First-principles data

When the (100) surface plane of Pd4Au2Cu5 (space group C2/m, monoclinic) (19.2 Å film) is calculated with HSE06 (remark: doubtful: it includes the strain energy of another functional's geometry), the surface energy is 1.45 J/m2.
When the (0001) surface plane of titanium aluminide (space group R-3m, rhombohedral) (9.1 Å film) is calculated with HISS (remark: doubtful: it includes the strain energy of another functional's geometry), the surface energy is 0.70 J/m2.
We ran PBEsol on the (100) surface plane of V5Ru2 (space group C2/m, monoclinic) (9.3 Å film) and found that its surface energy is 3.43 J/m2.
When the (100) surface plane of Ag4Al5 (space group P-1, triclinic) (4.0 Å film) is calculated with PBEsol, the surface energy is 1.18 J/m2.
When the (110) surface of Nb4Mn5Al (space group P4/mmm) (8.6 Å film) is calculated with r2SCAN (remark: doubtful: it includes the strain energy of another functional's geometry), the surface energy is 2.06 J/m2.
When the (100) surface of CaPdAuAg (space group I-4m2) (4.2 Å film) is calculated with r2SCAN, the surface energy is 0.89 J/m2.
When the (100) surface of Cu2MnSiS4 (space group I-42m) (7.9 Å film) is calculated with WC (remark: doubtful: it includes the strain energy of another functional's geometry), the surface energy is 1.06 J/m2.
We ran r2SCAN on the (11-20) surface of Cs2KI3 (space group P-3m1) (5.2 Å film) and found that its surface energy is 0.15 J/m2.